[HSE06] NaBi3O4Br2 [Amm2], (110) surface, 5.9 Å film: EA = 2.34 eV
[HSE06] RbCrVCl6, (11-20) film, about 9 Å thick, with Br for the outermost Cl: EA = 5.34 eV
[PBEsol] CuH2K [C2/m, No. 12], (1 1 0) slab, 8.3 Å thick: EA = 1.71 eV
[HSE06] O6PbRuTe [P312, No. 149], (11-20) slab, 10.5 Å thick: EA = 5.23 eV
[AM05] 2H delafossite silver aluminate, (10-10) slab, 5.0 Å thick: EA = 3.86 eV
[r2SCAN+D3(BJ)] ordered Hf0.25Zr0.75Se2 [R-3m, No. 166], sheet, 2 ML: EA = 5.22 eV
[N12-SX] WMo2Se4Te2 [Cm], sheet, 2 layers (remark: doubtful): EA = 4.32 eV
[r2SCAN+D3(BJ)] BaClO2Sb [Cmcm, No. 63], (1 0 0) slab, 8.7 Å thick: EA = 3.88 eV